Relaxed structures from a DFT study of interstitial Na at the Si core of the Lomer edge dislocation in SiC (F-43m)

They can include metastable forms and reference structures, such as a clean host or a free molecule. Learned potentials proposed many of the starting structures, and made any amorphous part.

The defect in the dipole's cell (C280NaSi280, charge -1), relaxed in r2SCAN:
561
Lattice="15.3561 -15.482 -1.5404 15.3562 15.482 1.5401 0 0 12.3218" pbc="T T T"
Si 15.307 -13.817 0
C 13.907 -12.651 0
C 16.955 -12.72 0
Si 15.737 -9.395 0.002
Si 18.809 -9.427 0.006
Si 12.729 -9.32 0.001
Si 9.721 -9.207 0.001
C 14.268 -8.266 0.002
C 17.299 -8.299 0.005
C 20.4 -8.32 0.016
C 8.18 -8.194 0
C 11.262 -8.208 0.001
Si 6.652 -5.153 0
Si 9.731 -5.163 0.001
Si 12.75 -5.086 0.004
Si 15.751 -5.006 0.005
Si 18.83 -4.954 0.005
Si 21.966 -4.876 0.004
Si 25.119 -4.876 0.002
C 8.196 -4.171 0
C 11.212 -4.074 0.005
C 5.188 -4.042 -0.002
C 14.192 -3.936 0.008
C 17.238 -3.88 0.005
C 20.348 -3.793 0.003
C 26.748 -3.787 0.001
C 23.546 -3.688 0.002
Si 9.444 -1.075 0.021
Si 7.064 -0.993 -0.004
Si 12.339 -0.766 0.035
Si 4.18 -0.654 -0.001
Si 15.356 -0.658 0.037
Si 1.121 -0.576 0.001
Si 18.39 -0.532 0
Si 28.729 -0.513 0.001
Si 21.56 -0.367 0.001
Si 25.536 -0.363 0.001
C 10.679 0.292 0.029
C 13.769 0.371 0.093
C 15.064 -14.903 1.541
Si 14.068 -11.564 1.54
Si 17.117 -11.628 1.54
C 18.749 -10.553 1.541
C 15.656 -10.489 1.541
C 12.67 -10.375 1.541
Si 8.182 -7.182 1.54
Si 11.269 -7.19 1.542
Si 14.288 -7.203 1.543
Si 17.325 -7.195 1.545
Si 20.424 -7.189 1.549
Si 23.532 -7.193 1.547
C 6.638 -6.171 1.54
C 9.731 -6.178 1.541
C 12.779 -6.129 1.544
C 15.791 -6.094 1.546
C 18.864 -6.071 1.548
C 21.982 -6.023 1.547
Si 8.198 -3.168 1.54
Si 5.264 -2.993 1.535
Si 20.266 -2.671 1.543
Si 26.832 -2.664 1.541
Si 23.546 -2.535 1.541
C 6.795 -2.021 1.53
C 3.935 -1.745 1.539
C 18.581 -1.626 1.544
C 28.528 -1.608 1.541
C 21.78 -1.481 1.542
C 25.317 -1.477 1.541
Si 10.221 1.41 1.516
Si 6.228 1.463 1.532
Si 3.04 1.608 1.538
Si 13.378 1.556 1.536
Si 16.429 1.641 1.535
Si 19.44 1.752 1.539
Si 27.643 1.759 1.54
Si 22.251 2.084 1.54
Si 24.828 2.086 1.541
C 8.116 2.433 1.511
C 4.757 2.671 1.537
C 11.611 2.663 1.522
C 14.772 2.747 1.54
C 17.815 2.823 1.54
C 20.698 3.047 1.541
C 26.38 3.049 1.541
C 23.538 3.322 1.541
Si 9.705 5.968 1.546
Si 12.886 6.043 1.539
Si 15.968 6.076 1.535
Si 18.984 6.161 1.54
Si 21.994 6.275 1.541
C 11.28 7.136 1.544
C 14.409 7.179 1.541
C 17.445 7.214 1.538
C 20.453 7.276 1.54
Si 19.001 10.422 1.539
Si 12.908 10.535 1.541
Si 16 10.498 1.54
C 14.516 11.626 1.541
C 17.57 11.584 1.54
Si 11.154 -3.046 1.554
Si 14.086 -2.867 1.558
Si 17.13 -2.791 1.553
C 9.636 -2.066 1.556
C 12.501 -1.825 1.572
C 15.524 -1.731 1.566
Si 6.577 5.993 1.556
C 8.157 7.145 1.556
Si 15.311 -13.817 3.081
C 13.911 -12.651 3.081
C 16.963 -12.721 3.081
Si 15.745 -9.4 3.081
Si 18.825 -9.439 3.081
Si 12.732 -9.322 3.081
Si 9.721 -9.208 3.081
C 14.273 -8.272 3.081
C 17.31 -8.307 3.081
C 20.425 -8.344 3.081
C 8.18 -8.195 3.08
C 11.263 -8.211 3.081
Si 6.648 -5.154 3.08
Si 9.723 -5.167 3.083
Si 12.742 -5.09 3.086
Si 15.745 -5.007 3.087
Si 18.826 -4.952 3.085
Si 21.964 -4.871 3.082
Si 25.12 -4.874 3.081
C 8.189 -4.171 3.08
C 11.203 -4.081 3.09
C 5.184 -4.043 3.077
C 14.182 -3.939 3.093
C 17.231 -3.88 3.089
C 20.343 -3.789 3.083
C 26.748 -3.785 3.081
C 23.545 -3.686 3.081
Si 7.049 -1.017 3.08
Si 9.354 -1.038 3.085
Si 4.182 -0.663 3.08
Si 12.223 -0.704 3.085
Si 1.126 -0.576 3.081
Si 15.27 -0.609 3.081
Si 18.363 -0.525 3.08
Si 28.732 -0.513 3.081
Si 21.552 -0.366 3.081
Si 25.536 -0.363 3.081
C 5.898 0.392 3.078
C 10.504 0.366 3.08
C 2.796 0.523 3.08
C 13.592 0.493 3.087
C 16.672 0.563 3.081
C 19.764 0.669 3.081
C 27.323 0.675 3.081
C 22.723 1.069 3.081
C 24.359 1.07 3.081
Si 8.172 3.582 3.067
Si 4.899 3.773 3.079
Si 11.463 3.761 3.074
Si 14.601 3.845 3.078
Si 17.651 3.913 3.08
Si 20.602 4.098 3.081
Si 26.472 4.1 3.081
Si 23.537 4.287 3.081
C 6.58 4.801 3.082
C 9.766 4.785 3.078
C 12.966 4.922 3.08
C 16.061 4.989 3.08
C 19.047 5.107 3.081
C 22.006 5.269 3.081
C 25.067 5.269 3.081
Si 11.287 8.28 3.082
Si 14.402 8.29 3.08
Si 17.44 8.288 3.079
Si 20.455 8.299 3.08
C 12.861 9.41 3.082
C 15.942 9.404 3.081
C 18.953 9.371 3.079
C 9.739 9.456 3.084
Si 14.636 12.727 3.081
Si 17.695 12.67 3.08
C 16.267 13.817 3.081
C 15.064 -14.903 4.621
Si 14.067 -11.564 4.621
Si 17.117 -11.628 4.622
C 18.749 -10.554 4.621
C 15.656 -10.49 4.621
C 12.67 -10.375 4.621
Si 8.179 -7.184 4.621
Si 11.266 -7.193 4.621
Si 14.287 -7.207 4.621
Si 17.326 -7.198 4.619
Si 20.425 -7.191 4.614
Si 23.532 -7.193 4.615
C 6.636 -6.17 4.622
C 9.726 -6.182 4.621
C 12.777 -6.136 4.621
C 15.792 -6.1 4.62
C 18.866 -6.076 4.616
C 21.982 -6.023 4.616
Si 8.19 -3.166 4.621
Si 5.256 -3 4.621
Si 11.133 -3.031 4.621
Si 14.056 -2.846 4.621
Si 17.108 -2.775 4.621
Si 20.259 -2.669 4.621
Si 26.831 -2.664 4.621
Si 23.544 -2.535 4.621
C 9.616 -2.053 4.621
C 6.78 -2.033 4.621
C 12.461 -1.784 4.621
C 3.932 -1.747 4.622
C 15.477 -1.692 4.621
C 18.565 -1.619 4.622
C 28.528 -1.608 4.621
C 21.773 -1.48 4.621
C 25.316 -1.477 4.621
Si 6.237 1.449 4.621
Si 10.154 1.431 4.621
Si 3.047 1.606 4.621
Si 13.328 1.584 4.621
Si 16.416 1.651 4.621
Si 19.435 1.754 4.621
Si 27.645 1.759 4.621
Si 22.25 2.085 4.621
Si 24.828 2.086 4.621
C 8.174 2.415 4.621
C 4.774 2.665 4.621
C 11.597 2.655 4.621
C 14.76 2.749 4.621
C 17.811 2.824 4.621
C 20.696 3.047 4.621
C 26.381 3.049 4.621
C 23.538 3.322 4.621
Si 9.743 5.943 4.621
Si 6.614 5.954 4.621
Si 12.896 6.038 4.621
Si 15.978 6.083 4.621
Si 18.987 6.163 4.621
Si 21.995 6.275 4.621
C 8.181 7.12 4.621
C 11.293 7.13 4.621
C 14.413 7.178 4.621
C 17.451 7.22 4.621
C 20.455 7.277 4.621
Si 18.999 10.421 4.619
Si 12.909 10.535 4.621
Si 16 10.498 4.621
C 14.516 11.626 4.622
C 17.569 11.583 4.621
C 20.401 -8.321 6.146
C 14.182 -3.94 6.149
Si 15.306 -13.817 6.162
C 13.906 -12.651 6.162
C 16.955 -12.72 6.162
Si 15.737 -9.397 6.161
Si 18.809 -9.429 6.157
Si 12.728 -9.321 6.161
Si 9.719 -9.208 6.162
C 14.267 -8.27 6.161
C 17.299 -8.301 6.158
C 8.178 -8.195 6.162
C 11.261 -8.21 6.162
Si 6.648 -5.154 6.163
Si 9.723 -5.167 6.16
Si 12.742 -5.09 6.156
Si 15.745 -5.009 6.154
Si 18.827 -4.956 6.155
Si 21.964 -4.876 6.158
Si 25.118 -4.876 6.16
C 8.189 -4.171 6.162
C 11.203 -4.081 6.153
C 5.184 -4.042 6.166
C 17.232 -3.883 6.152
C 20.343 -3.792 6.159
C 26.747 -3.787 6.161
C 23.544 -3.688 6.16
Si 7.049 -1.017 6.162
Si 9.354 -1.038 6.158
Si 4.182 -0.663 6.163
Si 12.223 -0.704 6.158
Si 1.126 -0.576 6.162
Si 15.27 -0.609 6.162
Si 18.363 -0.526 6.163
Si 28.731 -0.513 6.162
Si 21.552 -0.367 6.162
Si 25.536 -0.363 6.162
C 5.898 0.392 6.165
C 10.504 0.366 6.163
C 2.796 0.523 6.162
C 13.592 0.493 6.155
C 16.672 0.562 6.162
C 19.764 0.669 6.161
C 27.323 0.675 6.161
C 22.723 1.069 6.161
C 24.359 1.07 6.162
Si 8.172 3.582 6.176
Si 4.9 3.773 6.163
Si 11.463 3.761 6.169
Si 14.601 3.845 6.165
Si 17.651 3.913 6.163
Si 20.602 4.099 6.162
Si 26.472 4.1 6.161
Si 23.536 4.287 6.162
C 6.58 4.801 6.161
C 9.766 4.785 6.165
C 12.966 4.922 6.163
C 16.061 4.989 6.162
C 19.047 5.107 6.162
C 22.006 5.269 6.161
C 25.066 5.269 6.161
Si 11.287 8.28 6.161
Si 14.401 8.29 6.162
Si 17.44 8.289 6.163
Si 20.454 8.299 6.162
C 12.86 9.41 6.161
C 15.941 9.404 6.162
C 18.953 9.372 6.162
C 9.739 9.456 6.159
Si 14.636 12.727 6.162
Si 17.693 12.669 6.162
C 16.267 13.818 6.162
C 15.056 -14.904 7.702
Si 14.057 -11.563 7.703
Si 17.094 -11.625 7.703
C 15.64 -10.485 7.701
C 18.713 -10.536 7.697
C 12.663 -10.373 7.702
Si 8.181 -7.182 7.702
Si 11.267 -7.19 7.701
Si 14.286 -7.203 7.7
Si 17.321 -7.195 7.698
Si 20.418 -7.19 7.696
Si 23.525 -7.194 7.698
C 6.637 -6.171 7.703
C 9.729 -6.178 7.702
C 12.777 -6.129 7.699
C 15.789 -6.094 7.698
C 18.861 -6.072 7.697
C 21.977 -6.024 7.699
Si 8.198 -3.168 7.703
Si 5.264 -2.993 7.708
Si 11.154 -3.046 7.689
Si 14.087 -2.868 7.684
Si 17.13 -2.792 7.69
Si 20.267 -2.673 7.7
Si 26.831 -2.665 7.701
Si 23.545 -2.536 7.701
C 9.636 -2.066 7.687
C 6.795 -2.021 7.713
C 12.501 -1.825 7.67
C 3.935 -1.745 7.704
C 15.524 -1.732 7.677
C 18.582 -1.628 7.699
C 28.527 -1.609 7.701
C 21.78 -1.482 7.701
C 25.316 -1.477 7.701
Si 10.221 1.41 7.727
Si 6.228 1.463 7.711
Si 3.039 1.608 7.705
Si 13.378 1.556 7.706
Si 16.429 1.641 7.707
Si 19.44 1.752 7.703
Si 27.643 1.759 7.702
Si 22.251 2.084 7.702
Si 24.828 2.086 7.702
C 8.116 2.432 7.732
C 4.758 2.671 7.705
C 11.611 2.663 7.721
C 14.772 2.747 7.703
C 17.815 2.823 7.702
C 20.697 3.047 7.702
C 26.38 3.049 7.702
C 23.538 3.322 7.702
Si 6.578 5.992 7.687
Si 9.705 5.968 7.696
Si 12.886 6.043 7.704
Si 15.968 6.077 7.708
Si 18.984 6.161 7.703
Si 21.992 6.274 7.702
C 8.157 7.144 7.687
C 11.28 7.136 7.699
C 14.409 7.179 7.701
C 17.445 7.215 7.705
C 20.453 7.277 7.702
Si 18.999 10.421 7.704
Si 12.908 10.535 7.702
Si 15.999 10.497 7.702
C 14.515 11.626 7.702
C 17.568 11.583 7.702
C 13.769 0.371 9.15
Si 15.287 -13.815 9.242
C 13.889 -12.651 9.242
C 16.906 -12.718 9.242
Si 15.733 -9.395 9.242
Si 18.8 -9.427 9.242
Si 12.727 -9.32 9.242
Si 9.719 -9.207 9.242
C 14.265 -8.266 9.242
C 17.293 -8.297 9.242
C 20.394 -8.322 9.242
C 8.178 -8.194 9.242
C 11.26 -8.208 9.242
Si 6.652 -5.153 9.243
Si 9.73 -5.163 9.242
Si 12.749 -5.086 9.239
Si 15.75 -5.007 9.238
Si 18.829 -4.955 9.24
Si 21.965 -4.876 9.241
Si 25.117 -4.877 9.242
C 8.195 -4.171 9.243
C 11.212 -4.074 9.238
C 5.188 -4.042 9.245
C 14.192 -3.937 9.235
C 17.237 -3.881 9.238
C 20.347 -3.794 9.24
C 26.747 -3.787 9.242
C 23.544 -3.689 9.242
Si 9.444 -1.075 9.222
Si 7.064 -0.993 9.247
Si 12.34 -0.766 9.208
Si 4.18 -0.654 9.244
Si 15.356 -0.658 9.206
Si 1.121 -0.576 9.242
Si 18.39 -0.533 9.242
Si 28.729 -0.513 9.242
Si 21.56 -0.368 9.242
Si 25.536 -0.363 9.242
C 10.68 0.292 9.214
C 2.781 0.522 9.244
C 16.729 0.542 9.238
C 19.784 0.665 9.241
C 27.32 0.674 9.242
C 22.728 1.068 9.242
C 24.361 1.071 9.242
Si 4.85 3.796 9.242
Si 11.367 3.823 9.234
Si 17.641 3.91 9.244
Si 20.598 4.098 9.242
Si 26.467 4.1 9.242
Si 23.533 4.287 9.242
C 9.681 4.838 9.219
C 6.502 4.88 9.208
C 12.935 4.93 9.239
C 16.038 4.973 9.249
C 19.04 5.104 9.243
C 22.002 5.269 9.242
C 25.062 5.27 9.242
Si 11.281 8.28 9.242
Si 14.397 8.289 9.243
Si 17.438 8.288 9.244
Si 20.453 8.299 9.243
C 12.857 9.41 9.242
C 15.939 9.403 9.242
C 18.951 9.371 9.244
C 9.734 9.455 9.241
Si 14.635 12.727 9.242
Si 17.695 12.67 9.242
C 16.266 13.817 9.242
C 5.884 0.409 9.255
Si 8.025 3.644 9.265
Si 14.562 3.822 9.251
C 15.056 -14.905 10.782
Si 14.057 -11.563 10.782
Si 17.094 -11.624 10.781
C 15.64 -10.484 10.784
C 18.713 -10.536 10.788
C 12.663 -10.373 10.783
Si 8.182 -7.182 10.782
Si 11.269 -7.188 10.782
Si 14.287 -7.201 10.783
Si 17.321 -7.193 10.784
Si 20.419 -7.19 10.787
Si 23.525 -7.194 10.786
C 6.639 -6.171 10.782
C 9.732 -6.177 10.782
C 12.779 -6.126 10.783
C 15.79 -6.091 10.783
C 18.862 -6.072 10.785
C 21.978 -6.024 10.784
Si 8.207 -3.166 10.782
Si 5.27 -2.989 10.782
Si 11.172 -3.041 10.782
Si 14.101 -2.867 10.782
Si 17.135 -2.789 10.783
Si 20.271 -2.674 10.783
Si 26.831 -2.665 10.782
Si 23.546 -2.536 10.782
C 9.649 -2.066 10.782
C 6.806 -2.019 10.782
C 12.524 -1.817 10.782
C 3.939 -1.744 10.782
C 15.53 -1.718 10.782
C 18.592 -1.631 10.782
C 28.527 -1.609 10.782
C 21.784 -1.483 10.782
C 25.317 -1.478 10.782
Na 8.775 0.928 10.782
Si 11.258 1.166 10.782
Si 13.563 1.261 10.782
Si 2.985 1.621 10.782
Si 6.091 1.579 10.783
Si 16.45 1.616 10.782
Si 19.443 1.748 10.782
Si 27.635 1.76 10.782
Si 22.25 2.083 10.782
Si 24.825 2.087 10.782
C 4.611 2.69 10.782
C 7.594 2.708 10.783
C 14.736 2.693 10.782
C 17.815 2.82 10.782
C 11.279 2.92 10.782
C 20.696 3.047 10.782
C 26.374 3.05 10.782
C 23.535 3.323 10.782
Si 6.567 5.987 10.782
Si 9.7 5.964 10.782
Si 12.875 6.039 10.782
Si 15.963 6.076 10.782
Si 18.981 6.161 10.782
Si 21.992 6.275 10.782
C 8.15 7.14 10.782
C 11.274 7.137 10.782
C 14.403 7.178 10.782
C 17.442 7.214 10.782
C 20.451 7.276 10.783
Si 19.001 10.422 10.784
Si 12.907 10.535 10.782
Si 15.999 10.498 10.782
C 14.516 11.626 10.782
C 17.57 11.584 10.783
C 5.884 0.409 12.31
C 2.781 0.522 12.321
C 16.728 0.542 12.326
C 19.784 0.665 12.323
C 27.32 0.674 12.322
C 22.728 1.068 12.322
C 24.361 1.071 12.322
Si 8.025 3.644 12.3
Si 4.85 3.797 12.323
Si 11.367 3.823 12.331
Si 14.562 3.822 12.313
Si 17.641 3.91 12.321
Si 20.598 4.098 12.322
Si 26.467 4.101 12.322
Si 23.534 4.287 12.322
C 9.681 4.838 12.346
C 12.934 4.93 12.326
C 16.038 4.973 12.315
C 19.04 5.104 12.322
C 22.003 5.269 12.323
C 25.063 5.27 12.322
Si 11.282 8.28 12.323
Si 14.398 8.289 12.321
Si 17.438 8.288 12.321
Si 20.454 8.299 12.322
C 12.858 9.41 12.323
C 15.94 9.403 12.322
C 18.952 9.371 12.322
C 9.734 9.455 12.324
Si 14.636 12.727 12.322
Si 17.697 12.672 12.322
C 16.267 13.817 12.322
C 6.501 4.881 12.357
